Computed values

Q: What does r2SCAN+rVV10 shifted to the HSE06 gap give for Rb₂ZrBr₄F₂ (C2/m)?
A: The direct absorption edge (α = 1 μm⁻¹) is 4.20 eV, the theoretical optical absorption onset relative to E_g is 0.28 eV, the direct absorption edge (α = 10 μm⁻¹) is 4.35 eV, the optical absorption coefficient for vertical transitions at a wavelength of 589 nm is 0.00 per μm and the ideal solar conversion efficiency of a 0.5 micron thick PV cell without phonon-assisted absorption is 0.0 %.

Q: What does r2SCAN+rVV10 shifted to the HSE06 gap give for Fr₂PuO₃ (Cmc2₁)?
A: The direct absorption edge (α = 1 μm⁻¹) is 3.32 eV, the theoretical optical absorption onset relative to E_g is 0.17 eV, the direct absorption edge (α = 10 μm⁻¹) is 4.65 eV, the optical absorption coefficient for vertical transitions at a wavelength of 589 nm is 0.00 per μm and the ideal solar conversion efficiency of a 0.5 micron thick PV cell without phonon-assisted absorption is 1.5 %.